First-principles data

Zr2AlC in R-3m, (11-20) surface, 8.2 Å film by r2SCAN meta-GGA => workfunction 3.0 eV
Rh2NiGa3 in P4/mmm, neutral Rh vacancy, 24-atom simulation cell by HSEsol => density of electronic states g(E) within roughly 0.4 eV on either side of the Fermi level 0.307 states/eV per atom
Mo5RuAl2 in P-4m2, Zn dopant on an Al site, substituted fraction x = 1/8 by DFT (PBEsol) => density of electronic states g(E) within roughly 0.4 eV on either side of the Fermi level 0.558 states/eV per atom
Te2Se in P63mc by rVV10 (remark: doubtful: the gap is so narrow that the bands may be inverted) => mh* (harmonic average over directions) 0.234 mₑ
NbCo3, (0001) film, about 14 Å thick by DFT (PBEsol) => density of electronic states g(E) within roughly 0.2 eV on either side of the Fermi level 1.036 states/eV per atom, spin polarization around the Fermi energy -25.28 %, maximum local spin moment 1.075 μB
Ca2Ni4PAs3 in C222, Sn dopant on an As site (4-fold site), substituted fraction x = 1/9 by r2SCAN+SOC => density of electronic states g(E) within roughly 0.4 eV on either side of the Fermi level 0.557 states/eV per atom
Ta3NbV2C3 in Cm, neutral C vacancy (next to 2 Nb, 3 Ta and 1 V), 27-atom simulation cell by HSE06 hybrid DFT => density of electronic states g(E) within roughly 0.4 eV on either side of the Fermi level 0.346 states/eV per atom
GdVO4 in I41/amd, Se dopant on an O site, substituted fraction x = 1/24 by B3LYP => calculated largest energy gap near the Fermi level 3.380 eV, calculated E_gap (HOMO-LUMO) 3.380 eV, cell spin magnetic moment 42 μB, maximum local spin moment 6.946 μB
Fe3Pt2Pd, film, in (101) orientation,, t_film ≈ 10 Å, surface ∥ parent {301}_tet, Ag replacing the outermost Pt by v2-sregTM => magnetic moment per atom 1.6 μ_B/atom
Fe3CoPt2Ni6 in Pm by r2SCAN+rVV10 (remark: doubtful: it includes the strain energy of another functional's geometry) => ΔE_mix vs. Pm FePtNi2 and Pm FeCoNi2 9.811 meV/atom
YPd3Au4 in Immm, (100) surface, film thickness 9.9 Å by r2SCAN+SOC => workfunction 4.4 eV
MgSnSi2O6 in R3, freestanding sheet, 2 monolayers by HSEsol => calculated VBM–CBM gap 3.6 eV
YInSe3 in P21/m, (100) surface, film thickness 20.9 Å by DFT (PBEsol) => CBM depth below vacuum 4.0 eV
Cu3AsTe4 in I-42m, neutral antisite As on the Te sublattice, 32-atom simulation cell by DFT (PBEsol) => density of electronic states g(E) within roughly 0.4 eV on either side of the Fermi level 0.433 states/eV per atom
ordered PdSe0.25S1.75 in P3m1 by rev-vdW-DF2 (remark: doubtful: it includes the strain energy of another functional's geometry) => formation enthalpy -0.3 eV per atom
ordered Sn0.0625Ge0.875Si0.0625 in R3m, neutral Ge vacancy (site 4 of 14), vs. pure elements, 48 atoms/cell by MACE-MPA-0 (machine-learned potential) (remark: doubtful: a label or description may not fit the structure that was computed) => energy of formation 1.7 eV